Calculated properties

Compound	Space group	Theory	Remark	Result
YGe on Ge(001)	-	DFT-r2SCAN	-	interfacial energy per unit area (γ_int) 0.641 J/m²
In₀.₆₂₅Ga₀.₃₇₅As/Al₀.₅₆₂₅Ga₀.₄₃₇₅As₀.₈₇₅Sb₀.₁₂₅ heterojunction grown on In₀.₁₂₅Al₀.₈₇₅As(001)	-	HSE06+SOC	-	band offset CBM(Al₀.₅₆₂₅Ga₀.₄₃₇₅As₀.₈₇₅Sb₀.₁₂₅) − CBM(In₀.₆₂₅Ga₀.₃₇₅As) 0.908 eV; band offset VBM(In₀.₆₂₅Ga₀.₃₇₅As) − VBM(Al₀.₅₆₂₅Ga₀.₄₃₇₅As₀.₈₇₅Sb₀.₁₂₅) 0.278 eV; calculated energy gap of In₀.₆₂₅Ga₀.₃₇₅As 0.583 eV; calculated energy gap of Al₀.₅₆₂₅Ga₀.₄₃₇₅As₀.₈₇₅Sb₀.₁₂₅ 1.77 eV
Fm-3m HfO2(110) on P2/c NiWO4(120)	-	r2SCAN+rVV10	-	W_sep 2.03 J/m²; minimum interfacial distance 1.84 Å; dipole potential step across the interface -1.40 eV
film of BaO(100) (Fm-3m) on La₂TiO₅(100) (Pnma)	-	r2SCAN+rVV10	-	W_sep 1.30 J/m²; minimum interfacial distance 2.37 Å; dipole potential step across the interface -1.84 eV
film of TlSbTe₂(10-14) (R-3m) on InAs(110) (F-43m)	-	r2SCAN+rVV10	-	W_sep 0.672 J/m²; minimum interfacial distance 2.79 Å; dipole potential step across the interface -0.513 eV
Ag(111)/Ti-terminated 211 MAX-structured Ti₂AlC(0001) interface	-	r2SCAN+rVV10	-	W_sep 3.39 J/m²; adhesion work (no more than twice the surface energy of the metal) 2.48 J/m²; wetting angle 0 °; interfacial distance 2.42 Å
NH₄NaLi₂Lu₂Be₂ScF₁₇	R3	DFT-r2SCAN	-	net magnetic moment μ 0.0 Bohr magnetons per atom
film of Ba₃Nb₂O₈(01-15) (R-3m) on CrN(100) (Fm-3m)	-	r2SCAN+rVV10	-	W_sep 1.26 J/m²; minimum interfacial distance 2.01 Å; dipole potential step across the interface -0.793 eV
film of Mo(110) (Im-3m) on TiW(110) (Fd-3m) [bcc (110)]	-	r2SCAN+rVV10	-	W_sep 6.53 J/m²; minimum interfacial distance 2.69 Å; work function of Mo minus that of TiW 0.0562 eV
Sc₅W₂AlB₈C₂	P-6m2	r2SCAN+rVV10	-	calculated density 6.19 g cm⁻³; energy above the convex hull of competing phases 41 meV/atom; atomization energy per atom 6.71 eV atom⁻¹; density of states at the Fermi energy 0.41 per eV per atom
TiC(100) (Fm-3m) deposited on Mg₂SiO₄(100) (Pnma)	-	r2SCAN+rVV10 with HSE06 band edges	this method failed a lab check: a barrier's change between two metals on one substrate	electron barrier height 3.60 eV; hole barrier height 3.18 eV
film of NaI(110) (Fm-3m) on PbSb₂O₆(10-11) (P-31m)	-	r2SCAN+rVV10	-	W_sep 0.524 J/m²; minimum interfacial distance 2.19 Å; dipole potential step across the interface -0.528 eV